According to r2SCAN+rVV10, AgCd2GaTe4 in I-42m has a convex hull distance ΔE_hull of 6 meV atom⁻¹, an atomization energy per atom of 2.76 eV per atom, a density of 5.86 g cm⁻³ and a formation energy per atom including spin-orbit coupling of -0.395 eV per atom.
According to r2SCAN with HSE06 band edges, Sr-site Li in BaSr4Au2O8 in I4/mmm (remark: further charges may be stable) has a ZPL of the conduction-band-to-defect transition (initial charge state 0) of 2.38 eV, a reorganisation energy λ for electron capture by a centre of charge 0 of 0.70 eV, a mean phonon energy ħω for electron capture at q = 0 of 57 meV, a lower bound on the Huang–Rhys factor S for electron capture in charge state 0 of 12.3, a classical electron capture barrier ΔEb (initial charge 0) of 1.02 eV and a photoluminescence peak energy for radiative recombination of a conduction-band electron with the defect in charge state 0 of 1.69 eV.
According to r2SCAN+rVV10, Ag2CdGeTeSe3 (110) in Cm (terminated by half a layer of Se over Cd, from the bulk band edges) has an ionization energy of 5.34 eV.
According to DFT-r2SCAN, aragonite-type lanthanum borate (100) (terminated by BO3 over 2 La) has a surface energy per unit area of 0.99 J m⁻².
At the DFT-r2SCAN level, PrRh2Ge2 (103) in I4/mmm (terminated by Rh over Ge) shows a surface energy per unit area of 1.28 J m⁻².
According to r2SCAN with HSE06 band edges, a Ta vacancy in Li4Ta3NbO12 in R3 (site 3a at 0 0 0.39) has a trap level Et − Ev (3+/2+) of 1.39 eV, a trap depth Ec − Et (3+/2+) of 3.80 eV, a trap level Et − Ev (0/5-) of 2.32 eV and a trap depth Ec − Et (0/5-) of 2.87 eV.
According to r2SCAN with HSE06 band edges, the Hf self-interstitial in Hf3O3N2 in Cm (in the growth that favours it most) has a defect formation enthalpy with the Fermi energy at midgap of 1.20 eV.
According to DFT-r2SCAN, a self-trapped hole polaron in monoclinic Bi2Te2O5(TeO3)2 has a trapping energy of 0.53 eV, a level position above the VBM of 1.55 eV, a structural distortion energy ΔE_dist of 1.02 eV and a hopping energy barrier E_hop of 0.21 eV.
According to r2SCAN+rVV10 with HSE06 band edges, the S self-interstitial in BaTb2S4 in Pnma (in the growth that favours it most) (remark: further charges may be stable) has a formation energy (charge +2, Fermi level at VBM) of 0.30 eV, a formation energy (charge +1, Fermi level at VBM) of 0.69 eV, a formation energy (charge 0, Fermi level at VBM) of 0.93 eV, a formation energy (charge -1, Fermi level at VBM) of 3.08 eV and a formation energy (charge -2, Fermi level at VBM) of 5.10 eV.
At the DFT-r2SCAN level, the (010) facet of cesium tellurate (Cs2TeO4) in Pnma (terminated by O over Cs2TeO2) shows an O surface-atom displacement along the outward normal, referenced to the slab center of -0.24 Å.
At the r2SCAN+rVV10 level, the (100) surface of Sr2MnSb2 in Pnma (ending in half a plane of Sb over 2 Sb and Mn) shows an energy of occupied surface states above the valence band maximum of 0.43 eV, an empty surface state depth below EC of 0.18 eV and a mean in-plane tensile surface stress of -0.1 N/m.
According to DFT-r2SCAN, Fe3NiAl4 (100) in P4/mmm (terminated by half a layer of Al over Fe3Ni) has a surface energy per unit area of 2.10 J m⁻².
According to r2SCAN with HSE06 band edges, a Si vacancy in MgHgSi2P4 in I-4 (site 2d at 0 0.5 0.75, in the growth that favours it most) (remark: further charges may be stable) has a formation energy (charge +4, Fermi level at VBM) of 1.21 eV, a formation energy (charge +3, Fermi level at VBM) of 0.95 eV, a formation energy (charge +2, Fermi level at VBM) of 0.71 eV, a formation energy (charge +1, Fermi level at VBM) of 1.57 eV, a formation energy (charge 0, Fermi level at VBM) of 2.29 eV and a formation energy (charge -1, Fermi level at VBM) of 3.93 eV.
At the DD-RSH-CAM level, an interstitial H atom in KZn4P3 in R-3m shows a trap level Et − Ev (+/-) of 1.07 eV and a trap depth Ec − Et (+/-) of 0.35 eV.
At the DFT-r2SCAN level, zircon-type europium arsenate (110) (terminated by 2 O over EuAs) shows an on-site magnetic moment μ of the outermost Eu atoms of 6.02 Bohr magnetons.
At the PBE0 level, the F-H pair (F_O–H_i) in rutile tin dioxide in P42/mnm shows a pair binding energy for (F_O-H_i)^•• from F_O^• + H_i^• (energy released on pairing) of -0.34 eV.